Simulation summary

At the BEEF-vdW level, a magnesium atom occupying a copper lattice site (Mg$_\text{Cu}$) in Ba$_2$CuO$_2$F (R$\bar{3}$m) (on 1 of 7 sublattice sites) shows a net spin moment of the cell of 0.998 μB and a largest spin moment on one atom of 0.046 μB.
According to r2SCAN, an oxygen atom occupying a chlorine lattice site (O$_\text{Cl}$) (2-fold site) in MgTl$_2$Cl$_4$ (C2/m) (5% O doping) has a net spin moment of the cell of 1 μB and a largest spin moment on one atom of 0.322 μB.
According to r2SCAN+rVV10, the neutral selenium vacancy (V$_\text{Se}$) (next to 4 Ca) in BaCa$_2$ZnSe$_4$ (Cmcm) (32 atoms per supercell) (remark: doubtful: the moment doesn't fit the electron count, so bands are partly filled on this k-mesh) has a net spin moment of the cell of 0.889 μB and a largest spin moment on one atom of 0.032 μB.
At the r2SCAN level, a germanium atom occupying a manganese lattice site (Ge$_\text{Mn}$) (next to 4 Co and 4 Mn) in Mn$_2$CoAl (F$\bar{4}$3m) (on 1 of 16 sublattice sites) shows a net spin moment of the cell of 61 μB and a largest spin moment on one atom of 3.674 μB.